- tetragonal diplatinum silicide (No. 139), (100)-plane biaxial strain: -2.4%: HSE06 calculated bandgap energy 0.00 eV
- monoclinic ordered Sn0.625Si0.375 (No. 8): MS0 calculated bandgap energy 0.24 eV